crystal & space group & functional & energy of mixing from VMo and VMn in the Pm-3m structure [meV/atom] \\
\hline
V2MnMo & P4/mmm & PET-OMat-S (machine-learned potential) & 56.25 \\